K2Mn2CrS4 (Ibam, no. 72), transition: Néel
functional: PBE force theorem
Curie–Weiss temperature from the magnetic force theorem: -1809 K
magnon bandwidth W (force theorem): 208 meV
spin-wave velocity c from force-theorem calculations: 41.2 km/s

ordered BSe0.25S0.75 (Pm, no. 6)
functional: r²SCAN+rVV10
crystallographic density Dx: 3.16 g/cc
signed distance to the hull of all other phases (positive above): 18 meV atom⁻¹
E_coh per atom: 5.03 eV/atom